Computed values

We ran r2SCAN+D3(BJ) on ordered Nb2Se0.5S0.5 (space group Imma) and found that its mean separation ⟨d⟩ between sulfur and its 5 closest neighbors is 2.561 angstrom. We ran r²SCAN on Pb4CdS2Te3 (space group Cm) and found that its mean separation ⟨d⟩ between sulfur and its 5 closest neighbors is 2.962 angstrom.